{"compound": "Ca2Cu2ZnSi3", "space_group": "Amm2", "method": "r²SCAN", "magnetic moment per atom [Bohr magnetons per atom]": 0.00}
{"compound": "monoclinic Co4Fe5Ge3O16", "space_group": "Cm", "method": "r2SCAN+U", "magnetic moment per atom [Bohr magnetons per atom]": 0.00}
{"compound": "orthorhombic CdCl3Tl", "space_group": "Pnma", "method": "r2SCANh", "magnetic moment per atom [Bohr magnetons per atom]": 0.00}
{"compound": "tetragonal GaMnPt2", "space_group": "I4/mmm", "method": "r²SCAN", "magnetic moment per atom [Bohr magnetons per atom]": 1.09}
{"compound": "CrRuO4", "space_group": "Cmmm", "method": "r²SCAN", "magnetic moment per atom [Bohr magnetons per atom]": 0.02}
{"compound": "trigonal FeIK2O6", "space_group": "P-31c", "method": "r²SCAN", "magnetic moment per atom [Bohr magnetons per atom]": 0.00}
{"compound": "orthorhombic Br2IZr", "space_group": "Amm2", "method": "HSEsol", "magnetic moment per atom [Bohr magnetons per atom]": 0.00}
{"compound": "monoclinic Cu3Si5Ta5", "space_group": "Cm", "method": "PBE", "magnetic moment per atom [Bohr magnetons per atom]": 0.00}
{"compound": "triclinic F7Pb2Y", "space_group": "P1", "method": "r2SCANh", "magnetic moment per atom [Bohr magnetons per atom]": 0.00}
{"compound": "trigonal Ba8CuS", "space_group": "P-3m1", "method": "r²SCAN", "magnetic moment per atom [Bohr magnetons per atom]": 0.04}
{"compound": "orthorhombic PdSn4", "space_group": "Ccce", "method": "r²SCAN", "magnetic moment per atom [Bohr magnetons per atom]": 0.00}
{"compound": "rhombohedral GaLu2Ni3", "space_group": "R-3m", "method": "r²SCAN", "magnetic moment per atom [Bohr magnetons per atom]": 0.00}
{"compound": "LaZnNS", "space_group": "R3m", "method": "r2SCAN+rVV10", "magnetic moment per atom [Bohr magnetons per atom]": 0.00}
{"compound": "hexagonal CuGa3Mg2", "space_group": "P6_3/mmc", "method": "r²SCAN", "magnetic moment per atom [Bohr magnetons per atom]": 0.00}
{"compound": "monoclinic GeLi2MgO4", "space_group": "P2/c", "method": "r²SCAN", "magnetic moment per atom [Bohr magnetons per atom]": 0.00}
{"compound": "cubic BiCs6Pt", "space_group": "Fm-3m", "method": "r²SCAN", "magnetic moment per atom [Bohr magnetons per atom]": 0.00}